First-principles data

trigonal Na₃InCl₆; DFT (r2SCAN); self-trapped hole level depth: 3.21 eV; self-trapped hole (STH) binding energy: 1.25 eV
xenotime-type ScPO₄; DFT (r2SCAN); self-trapped hole level depth: 1.37 eV; self-trapped hole (STH) binding energy: 0.398 eV
BaZnO₂ (P3₁21, trigonal); DFT (r2SCAN); self-trapped hole level depth: 0.78 eV; self-trapped hole (STH) binding energy: 0.28 eV
BaCa₆O(PO₄)₄ (R3̄m, rhombohedral); DFT (r2SCAN); self-trapped hole level depth: 2.68 eV; self-trapped hole (STH) binding energy: 1.34 eV